First-principles data

* 4H-silicon carbide, O–Ti complex (O_C–Ti_Si), 4H polytype, charge +1, spin 1/2, on the hexagonal site of C and the quasi-cubic site of Si, about Cs symmetry, nucleus: C with 3 Si at 1.83 to 1.85 Å and 1 Ti at 2.00 Å, 2.0 Å from the atom with the most spin, mean of 2 alike: r2SCAN on HSE06 geometries Voronoi atomic spin population ρ -0.006 electrons